amorphous InGaZnO4 of low density (4.75 g/cm³), Zn atom (bonded to 4 O at 1.91 to 2.18 Å), defect-free, quenched sample 7
functional: r2SCAN with semicore states
remark: such values missed their lab check; a learned potential made the glass
C_Q(⁶⁷Zn): 27.1 MHz

amorphous In-Ga-Zn oxide (In:Ga:Zn = 5:1:3), Zn atom (bonded to 5 O at 1.93 to 2.37 Å), defect-free, quenched sample 2
functional: HSE06 on r2SCAN geometries
remark: such values missed their lab check; a learned potential made the glass
C_Q(⁶⁷Zn): 16.6 MHz

amorphous In-Ga-Zn oxide (In:Ga:Zn = 1:1:4), Zn atom (bonded to 4 O; 2.79 Å from the defect) at interstitial H (charge +1; as a hydroxyl; nearest metals Zn at 2.3 Å, Zn at 2.4 Å, Zn at 2.5 Å, Zn at 2.6 Å and In at 2.7 Å)
functional: LAK on r2SCAN geometries
remark: such values missed their lab check; a learned potential made the glass; the sign means little, as η is near 1
C_Q(⁶⁷Zn): 9.1 MHz

amorphous In-Zn oxide (In:Zn = 1:1), Zn atom (bonded to 4 O at 1.96 to 2.07 Å), defect-free, quenched sample 3
functional: r2SCAN
remark: such values missed their lab check; a learned potential made the glass
C_Q(⁶⁷Zn): 17.4 MHz
ηQ: 0.33

a-InZnO (In:Zn = 1:3), Zn atom (bonded to 5 O; 3.24 Å from the defect) at an O vacancy (charge +2; the missing O was bonded to 2 In and 2 Zn; nearest metals In at 2.1 Å, Zn at 2.6 Å, Zn at 2.6 Å, In at 2.7 Å and Zn at 3.2 Å)
functional: r2SCAN
remark: such values missed their lab check; a learned potential made the glass; includes a lasting rearrangement of the glass
C_Q(⁶⁷Zn): 23.5 MHz
ηQ: 0.23

amorphous 1:3:6 indium-gallium-zinc oxide, Zn atom (bonded to 3 O and 1 H; to 4 O without the defect; 1.72 Å from the defect) at an O vacancy holding two H (charge 0; as two H on metals; the missing O was bonded to 1 Ga and 3 Zn; nearest metals Zn at 2.0 Å, Zn at 2.1 Å, Ga at 2.6 Å, Zn at 2.8 Å and Zn at 3.3 Å)
functional: LAK on r2SCAN geometries
remark: such values missed their lab check; a learned potential made the glass
C_Q(⁶⁷Zn): -19.6 MHz

amorphous 1:1:2 indium-gallium-zinc oxide, Zn atom (bonded to 4 O; 3.93 Å from the defect) at an O vacancy (charge 0; the missing O was bonded to 2 In and 2 Zn; nearest metals Zn at 1.7 Å, In at 1.7 Å, In at 2.3 Å, Zn at 3.0 Å and Ga at 3.5 Å)
functional: r2SCAN
remark: such values missed their lab check; a learned potential made the glass; the structure isn't a minimum in HSE06
C_Q(⁶⁷Zn): -5.4 MHz
ηQ: 0.89

amorphous 2:1:3 indium-gallium-zinc oxide, Zn atom (bonded to 4 O at 1.92 to 2.07 Å) (the 2nd highest in coupling of 3 such), sample 2, generated by quenching, no defect introduced
functional: LAK on r2SCAN geometries
remark: such values missed their lab check; a learned potential made the glass
C_Q(⁶⁷Zn): 20.0 MHz